DFT results

Task: estimate the r2SCAN result for GaNi₃Sb(112̄0) surface (P6̄m2, No. 187) (spin-restricted).
Answer: WF 4.74 eV

Q: What does r2SCAN give for Cu₂AsO₄(101) surface (I4₁/amd, No. 141)?
A: The WF is 5.24 eV.

Task: estimate the r2SCAN result for Ga₃IrRu(110) surface (I4mm, No. 107).
Answer: WF 4.84 eV

Task: estimate the r2SCAN result for the (021) surface of Tb4Zr2N5 (C2/m).
Answer: WF 2.81 eV

Task: estimate the r2SCAN result for Th₃Sr₂Ge₃C(0001) surface (P6₃/mcm, No. 193).
Answer: WF 2.43 eV

Q: What does r2SCAN give for the (01-12) surface of Al2Ti4N3 (P-3m1)?
A: The WF is 3.38 eV.

Q: What does r2SCAN give for C15 Co₂Nb(211) surface?
A: The WF is 4.40 eV.

Task: estimate the r2SCAN result for Al₃RuSc₂(101̄0) surface (P6₃/mmc, No. 194).
Answer: WF 3.48 eV

Task: estimate the r²SCAN+rVV10 result for the (110) surface of ScRu2Sb (Fm-3m).
Answer: WF 4.11 eV

Q: What does r2SCAN give for Sn₅Ni₅Zr₂Sc₃(100) surface (Imm2, No. 44) (spin-restricted)?
A: The WF is 3.91 eV.

Q: What does r2SCAN give for the (10-11) surface of Zr37N38 (R-3)?
A: The WF is 3.11 eV.

Q: What does r2SCAN give for Mo₃TiC₄(101̄2) surface (P3̄m1, No. 164)?
A: The WF is 5.01 eV.

Task: estimate the r2SCAN result for Pd₂Sc(110) surface (I4/mmm, No. 139).
Answer: WF 3.98 eV

Task: estimate the r2SCAN result for the (10-17) surface of Zr2WOs3 (R-3m).
Answer: WF 3.83 eV

Task: estimate the r2SCAN result for CoFe₂(116) surface (I4/mmm, No. 139).
Answer: WF 4.13 eV

Task: estimate the r²SCAN+rVV10 result for the (10-17) surface of BaYb4Te5 (R-3m).
Answer: WF 2.57 eV

Task: estimate the r2SCAN result for V₂Hf₂Si₃(210) surface (P2₁/c, No. 14).
Answer: WF 4.45 eV

Q: What does r2SCAN give for Zr₈Si₂C₇(011̄3) surface (P3̄m1, No. 164)?
A: The WF is 3.42 eV.

Task: estimate the r2SCAN result for the (110) surface of Hf3InN (Pm-3m).
Answer: WF 3.73 eV

Q: What does PBEsol give for Zr₂Hf₂N₅H(301̄) surface (C2, No. 5)?
A: The WF is 2.59 eV.

Q: What does r2SCAN give for InPt(0001) surface (P6/mmm, No. 191)?
A: The WF is 4.31 eV.

Q: What does r2SCAN give for Co₂FeB(111) surface (Pnma, No. 62)?
A: The WF is 4.48 eV.

Task: estimate the PBEsol result for SnAu₄Pd₅(131) surface (Cmmm, No. 65).
Answer: WF 5.00 eV

Q: What does r²SCAN+rVV10 give for AlZnPt₂(111) surface (I4/mmm, No. 139)?
A: The WF is 4.69 eV.